DFT results

rhombohedral In$_{2}$PI (R3m), at 1 GPa / PBE+D3(BJ) / lattice constant a: 4.156 Å / lattice parameter c: 25.74 Å / density ρ: 5.014 g/cm³ / mean distance to the closest neighbouring atom: 2.755 Å / shortest bond length from I to its first coordination sphere: 3.057 Å / longest I bond length in the first coordination shell: 3.057 Å
monoclinic magnesium cadmium zinc oxide (MgCdZnO$_{3}$) (Cm), +0.5% biaxial strain in the (001) plane / MACE-MPA-0 (machine-learned potential) / E$_{strained}$ − E$_{unstrained}$: 0.265 meV/atom / average in-plane stress (tensile positive): 0.616 GPa
trigonal TaWS$_{3}$Se (P3m1), -0.5% biaxial strain in the (0001) plane / LAK / theoretical E$_{g}$: 0.00 eV
trigonal Zr$_{3}$Pb$_{3}$C$_{4}$Ge$_{2}$ (P3m1) / rev-vdW-DF2 / volume per atom: 20.5 Å^3/atom
rhombohedral ZrSiC$_{2}$ (R3m), at 7.5 GPa / LAK / theoretical E$_{g}$: 1.01 eV
cubic Sc$_{4}$CN$_{3}$ (Pm$\bar{3}$m) / DFT-PBE / volume per atom: 11.8 Å^3/atom
hexagonal iron arsenide (FeAs) (P6$_{3}$/mmc) / WC (remark: not the ground state) / net magnetization: 0.41 μB/atom
orthorhombic gold bismuth fluoride (AuBiF$_{4}$) (Cmmm) / r²SCAN+D3(BJ) / formation energy: -1.67 eV atom⁻¹
monoclinic ordered MgI$_{0.25}$Br$_{1.75}$ (Cm) / PET-OMAD-S (machine-learned potential) / formation energy: -1.52 eV atom⁻¹
trigonal manganese vanadium arsenide (MnVAs$_{2}$) (P$\bar{3}$m1) / DFT-PBEsol / near-Fermi-level density of states (DOS, window half-width ≈ 0.2 eV): 0.761 states/eV per atom / mean magnitude of the group velocity on the Fermi surface: 2.598 10⁵ m/s / spin polarization near the Fermi level: -16.80 % / maximum site-projected spin moment: 2.771 μB
trigonal ordered Ga$_{0.5}$Al$_{0.5}$N (P3m1), +0.8% biaxial strain in the (0001) plane / PET-MAD-S 1.6+D3(BJ) (machine-learned potential) / volume per atom: 10.9 Å^3/atom
tin copper oxide (SnCuO$_{2}$), two-dimensional crystal / DFT-PBE (remark: doubtful) / workfunction: 5.20 eV
rhombohedral intermetallic Ni$_{3}$Fe (R$\bar{3}$m), at 6 GPa / DFT-PBEsol / net magnetization: 1.04 μB/atom; vs measured: Ni3Fe (Cu3Au type, Pm-3m) at ambient pressure: saturation moment per atom 1.2 μB (ordered, approximate)
AlMoN2 (P-3m1), at 6 GPa / PBE+SOC / near-Fermi-level density of states (DOS, window half-width ≈ 0.2 eV): 0.272 states/eV per atom / mean magnitude of the group velocity on the Fermi surface: 6.610 10⁵ m/s
Sn3N2P2 (Pm) / MACE-MPA-0 (machine-learned potential) / volume per atom: 20.6 Å^3/atom
monoclinic lanthanum yttrium lutetium oxide (LaY$_{2}$LuO$_{6}$) (Pm), +2.25% shear strain between [001] and [010] / DFT-PBE / theoretical lowest direct bandgap: 4.091 eV